Simulation summary

Ta6MnRu5 (Immm) by r²SCAN -> log moment slope with log volume 3.55, hydrostatic bulk modulus 253 GPa
Pd2Cu3Zn (C2/m) by r²SCAN -> interband ε2 (3 eV) 9.1, interband ε2 (5 eV) 6.2